We ran r²SCAN+rVV10 on the etch step (*CH2)SiF(CH3)2 + HCl(g) → *CH3 + SiClF(CH3)2(g) (HCl breaking the last Si-C back bond) on α-cristobalite SiO2(101) with 4.9 single silanols per nm² (1.63 nm² cell) and found that its equilibrium length of the product's new C-H bond is 1.09 Å. When diffusion of interstitial vanadium in tungsten mononitride (space group Pm-3m) is calculated with DFT-r2SCAN, the q<sub>Bader</sub>(V) at the transition state is 1.45 e, the m_V at the TS is 0.94 μ_B, the transition-state relaxation volume is 14.1 Å3 and the nearest vanadium-nitrogen distance at the transition state is 1.77 Å. When the band of the antisymmetric deformation of CH3 bonded to C (mixed with the antisymmetric deformation of CH3 bonded to O; 4 modes per cell) at the reacting site after the step Si-H* + Hf(MeCp)2Me(OMe) → Si-Hf(MeCp)2(OMe)* + CH4 on H/Si(100)-(2×1) at 1 ML coverage (one H on each dimerized Si) (in-plane cell area of 1.2 nm²) is calculated with r²SCAN+rVV10 (remark: the product may have lower forms), the intensity-weighted centroid of the harmonic frequencies is 1484 cm-1 and the harmonic freq. (deuterated, H → D) is 1059 cm-1. When a surface N atom (bonded to 3 Ti; accepting an H bond from N; 0.1 Å below the adsorbate-free surface's top heavy atom) beside reacted NH2 (turned into NH3 (with H from the slab, with no bond to the surface)) on fully NH-covered TiN(111), with NH on the N sites that continue the bulk lattice (areal coverage of 1.08 per square nanometer) is calculated with r²SCAN ΔSCF on r²SCAN+rVV10 geometries (remark: its lab check passed, but had no case like this; an idealized termination; other products may be lower), the BE(N 1s) relative to the Fermi edge with single-line experimental calibration is 395.65 eV, the nitrogen 1s core-electron binding energy shift (ΔCEBE) from the same level in the substrate is -1.57 eV, the initial-state contribution to the N 1s core-level shift relative to the substrate peak is -1.46 eV and the relaxation contribution to the N 1s chemical shift with respect to the substrate peak is -0.11 eV. We ran DFT-r2SCAN on indium incorporated on the titanium sublattice (In<sub>Ti</sub>) in rutile (titanium dioxide) and found that its Q<sub>Bader</sub>(In), q = +1 is 2.02 e. When an O atom (neighbours Ga at 1.84 Å (which has 4 O), Zn at 2.03 Å (4 O), In at 2.17 Å (6 O), In at 2.20 Å (6 O)) in amorphous 2:1:3 indium-gallium-zinc oxide (quenched, defect-free, sample ID 3) is calculated with HSE06 ΔSCF on r²SCAN geometries (remark: not checked against measurements; a learned potential made the glass), the O 1s core-level binding energy shift relative to the O average in the defect-free film is 0.07 eV. We ran r²SCAN on HSE06 geometries on a vacancy–magnesium defect pair (Va<sub>P</sub>–Mg<sub>Ga</sub>) in zinc-blende gallium phosphide (charge -1, spin 1/2, about Cs symmetry, nucleus: Ga with 4 P at 2.35 to 2.36 Å, 3.95 Å from the atom with the most spin, mean of 2 alike) (remark: the isotropic part lacks core polarization; in a test radical the isotropic part was over 25% off the all-electron value) and found that its gallium-69 contact hyperfine constant is 119 MHz and its b(⁶⁹Ga) (axial hf term, A∥ = a + 2b) is 6.41 MHz. We ran DFT-HSE06 on an O vacancy holding one H in amorphous In-Sn-Zn oxide (In:Sn:Zn = 1:1:1) (mean over sites, Fermi level at the conduction band minimum, against ½O2 and ½H2) (remark: a learned potential made the glass; not checked against measurements) and found that its defect formation energy, q = +1 is 2.92 eV. When a Zr atom (bonded to 5 O at 2.09 to 2.22 Å and 1 Al at 3.03 Å; 2.0 Å from the defect's centre; 0.9 Å into the amorphous ZrO2 from the interface) at an O vacancy (charge -1; spin moment 1 μB; 0.1 Å into the amorphous Al2O3 from the interface) in a stack of amorphous Al<sub>2</sub>O<sub>3</sub> with an amorphous ZrO<sub>2</sub> overlayer is calculated with PBEsol ΔSCF on HSE06 geometries (remark: atoms' shifts narrowly missed their lab check; one small model of the interface; the mean of any spin-split line), the Zr 3d core-level shift with respect to the mean binding energy in the interior of a-ZrO<sub>2</sub> without the defect is -1.43 eV. We ran RPBE on r²SCAN geometries on vacancy-mediated cobalt diffusion in trimolybdenum silicide (space group Pm-3n) (substitutional on the Mo site, paired with V_Mo) (remark: not checked against measurements) and found that its E<sub>b</sub>(solute–vacancy), with E<sub>b</sub> > 0 for attraction is 0.23 eV. We ran RPBE//rev-vdW-DF2 on the reaction CH3C(CH3)NCCH3* → CH3C(CH3)N* + CH3C* on Al-terminated NiAl(100) (remark: a structure isn't fully relaxed) and found that its activation energy from the adsorbed reactant is 0.62 eV. We ran DFT (LDA) on Ga/Lu co-doped rocksalt AlN with 16.7% Ga and 16.7% Lu on the cation sites (unstressed, disorder represented by a single Al<sub>32</sub>Ga<sub>8</sub>Lu<sub>8</sub>N<sub>48</sub> quasirandom cell) (remark: the same calculation in r2SCAN+rVV10 missed its lab check) and found that its energy difference from the wurtzite phase, E − E<sub>wurtzite</sub> is 274.6 meV per formula unit. When Be-doped monoclinic HfO<sub>2</sub> (P21/c) with Be on 3.12% of cation sites and charge-compensating vacancies on 1.56% of O sites (lattice-matched to the polar phase's (001) plane under +2% biaxial strain, own minimum-energy orientation, cation disorder from a single Hf<sub>31</sub>BeO<sub>63</sub> SQS) is calculated with HSE06 on r²SCAN+rVV10 geometries (remark: not checked against measurements), the total energy difference with respect to the Pca2_1 ferroelectric film is -94.5 meV per formula unit. We ran DFT-r2SCAN on C bound to the B vacancy in titanium diboride (space group P6/mmm) (3-fold B-coordinated C, relative to the defect-free host, chemical potentials of diamond and pure B) (remark: not checked against measurements) and found that its E<sub>sol</sub> (no ZPE) is 1.50 eV. We ran ωB97X-D3(BJ) on the reactant complex of the gas-phase ligand exchange Al(CH3CH(CH3)O)(CH3)2 + SiCl(CH3)3 → Al(CH3)2Cl + Si(CH3)3(OCH(CH3)2) (2S+1 = 1) and found that its separation of the silicon and oxygen atoms between which the reaction forms a bond is 3.55 Å and its Mayer bond order for the silicon–oxygen bond established in the course of the reaction is 0.00. When gaseous GaCl2(NC4H8) (name: dichloro(pyrrolidino)gallium) is calculated with G0W0@ωB97X-D3(BJ)//ωB97X-D3(BJ) (remark: not checked against measurements), the binding energy of occupied level 2, counted from the highest, with levels of like energy grouped is 11.7 eV, the binding energy of occupied level 3, counted from the highest, with levels of like energy grouped is 11.7 eV, the binding energy of occupied level 4, counted from the highest, with levels of like energy grouped is 12.1 eV, the binding energy of occupied level 5, counted from the highest, with levels of like energy grouped is 12.3 eV, the binding energy of occupied level 6, counted from the highest, with levels of like energy grouped is 12.3 eV and the binding energy of occupied level 7, counted from the highest, with levels of like energy grouped is 12.5 eV. We ran rev-vdW-DF2 on the reaction AlH3(N(CH3)3)* → AlH3* + N(CH3)3* on Al-terminated Al3Ti(110) precovered with 6.4 I per nm² (in-plane cell area 1.4 nm²) (remark: this method missed its lab check on clean surfaces' barriers; the layer has a lower arrangement that the search missed; only an estimate, as no saddle converged; it binds differently on the clean surface) and found that its change in apparent activation energy relative to the clean surface, both measured from the gas phase is 0.56 eV. When Ta on Ga's site in zinc-blende GaAs (space group F-43m) (net spin 1 μB at charge +1 and 2 μB at charge 0) is calculated with HISS (remark: such values missed their lab check), the reorganization energy in charge state +1, from the optimized geometry of charge state 0 is 0.11 eV, the dimensionless Huang–Rhys coupling constant S for the defect relaxing in charge state +1 from its charge 0 geometry is 4.9, the effective phonon frequency ħΩ for charge state +1 in the +1/0 configuration coordinate diagram is 21 meV, the reorganization energy in charge state 0, from the optimized geometry of charge state +1 is 0.11 eV, the dimensionless Huang–Rhys coupling constant S for the defect relaxing in charge state 0 from its charge +1 geometry is 4.8 and the effective phonon frequency ħΩ for charge state 0 in the +1/0 configuration coordinate diagram is 21 meV. When the surface reaction HCOOH_ads → COOH_ads + H_ads on Mo(110) with 1.8 × 10¹⁴ cm⁻² of preadsorbed CH<sub>2</sub>CHCHCH<sub>2</sub> (in-plane cell area 1.12 nm²) is calculated with harmonic transition-state theory on r²SCAN+rVV10//rev-vdW-DF2 (remark: the same calculation in rev-vdW-DF2 missed its lab check on clean surfaces' barriers; the layer has a lower arrangement that the search missed; the barrier may be too high, as the path starts above the reactants' lowest state; any barrier to entering the layer is left out), the decadic logarithm of the reactive sticking coefficient at 300 °C in the absence of blocking by the layer is 0.0. We ran DFT-r2SCAN on an yttrium–nitrogen defect pair (Y<sub>Hf</sub>–N<sub>O</sub>) in hafnium silicate (space group I4<sub>1</sub>/amd) (lowest-energy configuration for each charge state) (remark: the pair may not be bound; the supercell may bias an open shell's anisotropy; not checked against measurements) and found that its rate of change of the formation energy with equibiaxial tensile strain in (001), charge -1, Fermi level at the top of the valence band is -229 meV/%, its strain sensitivity of the defect formation energy under [100] uniaxial tensile stress, signed minimum over orientations (q = -1, Fermi level at VBM) is -130 meV/% and its max. dE_f/dε over orientations (uniaxial stress ∥ [100], tensile ε > 0, q = -1, E<sub>F</sub> = E<sub>VBM</sub>) is -87 meV/%. When an O atom (bonded to 2 In and 2 Zn; 3.55 Å from the defect) at interstitial H (charge -1; as a hydroxyl; nearest metals Zn at 2.5 Å, In at 2.8 Å, Zn at 2.9 Å, Zn at 3.1 Å and In at 3.1 Å) in amorphous In-Zn oxide (In:Zn = 1:2) is calculated with DFT-r2SCAN (remark: not checked against measurements; a learned potential made the glass; it may ionize in a larger cell; metals trap two of the electrons, and in HSE06 such forms are almost never as stable as charge +1; without the cell's charged background, about 0.2 eV higher per unit of positive charge; with the core hole its sign may differ), the O 1s binding energy shift in the initial-state approximation, relative to the O mean in the pristine film is -0.09 eV and the O 1s binding energy shift without final-state effects, relative to the same atom in the absence of the defect is 0.09 eV. We ran RPBE//rev-vdW-DF2 on dissociation of adsorbed Si<sub>2</sub>Cl<sub>6</sub> into 2 SiCl<sub>3</sub>* on Co/Si-terminated CoSi(100) precovered with 3.4 CO nm⁻² (in-plane cell area 1.17 nm²) (remark: only an estimate, as no saddle converged; the reactant is unbound in this method, so this means little) and found that its activation energy from the adsorbed reactant is 1.10 eV. We ran DFT-r2SCAN on a silicon–magnesium defect pair (Si<sub>Zn</sub>–Mg<sub>Zn</sub>) in zincite (zinc oxide) (charge +2, Cs symmetry, atom: the defect's Si, with 4 O as neighbours) (remark: further local modes may be missing) and found that its Einstein wavenumber ν̃_E in the stiffest direction with the remaining atoms held fixed is 620 cm-1, its Einstein wavenumber along the intermediate principal axis (all other atoms fixed) is 620 cm-1 and its Einstein wavenumber along the softest principal axis (all other atoms fixed) is 609 cm-1. We ran PBEsol on r²SCAN geometries on Ta dissolved in zirconium disilicide (space group Cmcm) (element-rich limits at μ<sub>i</sub> = μ<sub>i</sub>(pure element) or where a vacancy formation energy reaches zero, other compounds neglected) (remark: the same calculation in r2SCAN missed its lab check) and found that its equilibrium activation energy Q for diffusion via Zr vacancies in the Zr-rich limit, measured from its lowest-energy site is 9.39 eV and its equilibrium activation energy Q for diffusion via Zr vacancies in the Si-rich limit, measured from its lowest-energy site is 6.56 eV.